First-principles data

compound  case  theory  remark  result
T-phase (P42/nmc) Hf0.5Zr0.5O2 (112) film with 16 layers of metal ions and vacuum on both sides  Miller indices referred to a 3.6 × 3.6 × 5.2 Å cell, alternating Hf and Zr planes, clean surface  PBEsol on r2SCAN+rVV10 geometries  not checked against measurements  polymorph energy of the bulk from which the slab was cut, measured from the monoclinic (P21/c) bulk 106.6 meV per cation
amorphous Al2O3 with 7.2×10¹⁴ OH/cm²  reaction O-H* + TiCl4 → O-TiCl3* + HCl, surface cell area 1.11 nm²  r2SCAN+rVV10  not checked against measurements; one patch of a glass that a learned potential made; other bonds change too; the slab has a lower form  energy of the adsorbed products relative to the separated reactants -1.35 eV; reaction energy between isolated reactants and isolated products -0.86 eV; ΔE_des (gaseous product) 0.48 eV
free sheet of graphene  one impact of a neutral 35 eV Ar atom, incident along the normal, on a line that passes 1.10 Å from C at the top and 1.11 Å from C at the top, slab at 0 K, at the moment of the greatest force on the projectile  r2SCAN molecular dynamics  one trajectory, not a mean  force on the incident particle 28.8 eV/Å; projectile–C nearest-neighbor distance 1.72 angstrom; instantaneous penetration depth of the projectile from the topmost host atom (negative above it) -1.04 angstrom; E_kin of the projectile 12.97 eV
B1 MgO  (111) film clamped to the lattice of NbN, space group R-3m, pseudocubic axes a ≤ b ≤ c  PBEsol on r2SCAN+rVV10 geometries  not checked against measurements  average a-axis dynamical effective charge of magnesium 2.00 e; average Born effective charge of Mg along the b axis 2.00 e; average c-axis Born charge of magnesium 2.00 e; average a-axis dynamical effective charge of oxygen -2.00 e; average Born effective charge of O along the b axis -2.00 e; average c-axis Born charge of oxygen -2.00 e
Si(100)-(2×1), with one OH and one H on each dimer, and every OH on the same side of the row  -  HSE06//r2SCAN+rVV10  a thin slab's edges, which may be those of its other face  E_VBM − E_vac -5.16 eV; conduction band minimum relative to the vacuum level -3.42 eV
amorphous InGaZnO4 (cooled at 270 K/ps)  Zn atom (bonded to 5 O; to 4 O without the defect; 2.72 Å from the defect) at an O vacancy holding two H (charge +2; as one H on metal and a hydroxyl; the missing O was bonded to 2 In, 1 Ga and 1 Zn; nearest metals Ga at 1.7 Å, Zn at 2.2 Å, In at 2.3 Å, In at 2.3 Å and In at 3.7 Å)  r²SCAN  such values missed their lab check; a learned potential made the glass  ⁶⁷Zn NQCC (C_Q) 23.8 MHz; quadrupole asymmetry parameter η 0.74
[Ru(C2H3N3)(H2O)5]³⁺(aq)  octahedral, doublet, ligand bound by 1 ring N, protonated at ring N; ligand, in any protonation state: 1,2,3-triazole  ωB97M-V/SMD//B3LYP-D4 with no outer waters  -  Ru partial atomic charge (IAO) 1.40 e; intrinsic atomic orbital charge on the 1,2,3-triazole ligand 0.38 e; IAO group charge averaged over the water ligands 0.24 e; maximum hydrogen IAO charge 0.460 e; atomic spin population of ruthenium 0.92
cyclo[CCH2CH2CHCHCH2CH2CH] adsorbed on Si-terminated IrSi(011) (axes b < a < c)  -  rev-vdW-DF2  -  shortest C–Ir bond length between adsorbate and surface 1.94 angstrom; shortest C–Si bond length between adsorbate and surface 1.89 angstrom; longest carbon-carbon bond length in the adsorbate 1.58 angstrom
rock salt GaN with Zn on 12.5% of the cation sites and Ti on 12.5% of the cation sites  stress-free, one quasi-random Ga36Zn6Ti6N48 cell  r2SCAN+rVV10  not checked against measurements  a-axis lattice parameter 4.232 angstrom
HfCl4 adsorbed on hydroxylated monoclinic HfO2(-111) with 2.3 × 10¹⁴ terminal and 2.3 × 10¹⁴ bridging OH per cm²  adsorbed as the whole molecule, 0.76 per square nanometre  r2SCAN+rVV10  partly dissociated, with a bond stretched by over 18%; at best metastable, as a reacted form is lower in r2SCAN+rVV10; a bond of the surface opens  shortest bond from adsorbate Cl to surface Hf 2.56 angstrom; shortest bond from adsorbate Hf to surface O 2.01 angstrom; length of the shortest O-H···Cl H-bond, measured from the surface H atom to the acceptor 2.30 angstrom; largest change in Hf-Cl bond length on adsorption 0.492 angstrom
surface reaction TiBr4* + Al* → TiBr3* + AlBr* on the Al-terminated Al3Ti(110) surface  -  optB88-vdW//rev-vdW-DF2  this method puts whole depositions too far uphill; the program warned about an electronic state  reaction energy for separately adsorbed reactants and products -0.04 eV
amorphous In-Ga-Zn oxide (In:Ga:Zn = 4:1:1)  In atom (bonded to 6 O at 2.08 to 2.37 Å), defect-free, quenched sample 2  r²SCAN  such values missed their lab check, which had only other elements; a learned potential made the glass; the sign means little, as η is near 1  ¹¹⁵In quadrupole coupling C_Q (eQV_zz/h) 240 MHz; quadrupole asymmetry parameter η 0.93